formula & case & theory & remark & isotropic hyperfine parameter A_iso of ¹⁴N [MHz] & b(¹⁴N) in A∥ = a + 2b [MHz] \\
\hline
β-Si₃N₄ & C at an interstitial site, charge +3, spin 1/2, about Cs symmetry, nucleus: N with 3 Si at 1.72 to 1.75 Å, 2.61 Å from the atom with the most spin & r2SCAN on HSE06 geometries & in a test radical the isotropic part was over 25% off the all-electron value & 4.95 & 1.22 \\